| Compound | Case | Functional | Remark | Result |
|---|---|---|---|---|
| O vacancy near the amorphous HfO2/amorphous Al2O3 interface | at a depth of 0.5 Å in amorphous Al2O3 from interface 2, with 2 Al and 1 Hf nearest neighbors | r²SCAN | one site in one model; a nearby site is lower; a lower state of another sort isn't counted; not converged with the cell's size; a lower structure may be missing; the same calculation in HSE06 missed its lab check | effective correlation energy U (charge +1) -0.05 eV |
| peroxide center from intrinsic hole trapping (q = +2) in amorphous indium-gallium-zinc oxide with a metal atom ratio of 5:1:3 | within a few angstroms of a valence-band-edge oxygen atom, originally with zinc neighbors at 1.90, 1.94 and 1.95 Å and one indium at 2.64 Å | HISS | a learned potential made the glass; not checked against measurements, and a related check on crystals missed; a single hole may be bound too weakly; one site in one model | effective correlation energy U -0.64 eV |
| Si dangling bond (backed by three Si) near the interface of HfO2/SiO2 on Si(001) (model 2) | bottom interface Si(001)/SiO2, no. 4, 0.6 Å on the Si side | HISS | one site in one model; the same calculation in HSE06 failed its lab check | effective correlation energy U (charge 0) 1.19 eV |
| single O2 molecule in an interstitial position in low-density (4.75 g/cm³) amorphous InGaZnO4 | site by a void, relaxed structure for q = 0: triplet O2, r(O–Zn) = 2.45 Å at one end, no O–metal bond at the other | DD-PBE0 | a learned potential made the glass; not checked against measurements, and a related check on crystals missed; one site in one model; includes a lasting rearrangement of the glass | effective correlation energy U 0.67 eV |